DFT results

[r2SCAN with HSE06 band edges] La3Si deposited on Al2O3 (remark: a learned potential made the glass; doubtful): Schottky barrier height for holes = 4.929 eV
[r2SCAN with HSE06 band edges] crystalline Mo3VN4 on amorphous Al2O3 (remark: a learned potential made the glass; doubtful): Schottky barrier height for holes = 4.519 eV
[r2SCAN with HSE06 band edges] NbTi deposited on SiO2 (remark: a learned potential made the glass; doubtful): Schottky barrier height for holes = 5.305 eV
[r2SCAN with HSE06 band edges] Re3Ag deposited on Al2O3 (remark: a learned potential made the glass; doubtful): Schottky barrier height for holes = 4.27 eV
[r2SCAN with HSE06 band edges] Au deposited on SiO2 (remark: a learned potential made the glass; doubtful): Schottky barrier height for holes = 4.337 eV
[r2SCAN with HSE06 band edges] Ti3Sb deposited on HfSiO4 (remark: a learned potential made the glass; doubtful): Schottky barrier height for holes = 4.871 eV
[r2SCAN with HSE06 band edges] crystalline Ti3TaC4 deposited on ZrO2 (remark: a learned potential made the glass; doubtful): Schottky barrier height for holes = 3.594 eV
[r2SCAN with HSE06 band edges] crystalline Ir3Al deposited on HfSiO4, interfacial oxygen 4.5 nm⁻² (remark: a learned potential made the glass; doubtful): Schottky barrier height for holes = 3.576 eV
[r2SCAN with HSE06 band edges] largely disordered Ni3Nb on amorphous HfO2 with 7 O/nm² between them (remark: a learned potential made the glass; doubtful): Schottky barrier height for holes = 3.396 eV
[r2SCAN with hybrid band edges] film of B0.8Hf0.2O1.6 on GaN (remark: a learned potential made the glass): valence band offset E_v(GaN) − E_v(B0.8Hf0.2O1.6) = 1.759 eV
[r2SCAN with hybrid band edges] film of Ca0.9Ta0.1O1.15 on GaN (remark: a learned potential made the glass): valence band offset E_v(GaN) − E_v(Ca0.9Ta0.1O1.15) = 0.526 eV
[r2SCAN with HSE06 band edges] crystalline Ti3Au deposited on HfO2 (remark: a learned potential made the glass; doubtful): Schottky barrier height for holes = 4.377 eV
[r2SCAN with hybrid band edges] amorphous Si0.8Hf0.2O1.71N0.19 on GaN (remark: a learned potential made the glass): valence band offset E_v(GaN) − E_v(Si0.8Hf0.2O1.71N0.19) = 1.135 eV
[r2SCAN with HSE06 band edges] largely disordered HfPb deposited on Al2O3, interfacial oxygen 7 nm⁻² (remark: a learned potential made the glass; doubtful): Schottky barrier height for holes = 4.041 eV
[r2SCAN with hybrid band edges] film of Mg2Ta2O7 on 4H-SiC (remark: a learned potential made the glass): valence band offset E_v(4H-SiC) − E_v(Mg2Ta2O7) = 2.543 eV
[r2SCAN with HSE06 band edges] largely disordered LuRu deposited on HfO2, interfacial oxygen 2 nm⁻² (remark: a learned potential made the glass; doubtful): Schottky barrier height for holes = 4.237 eV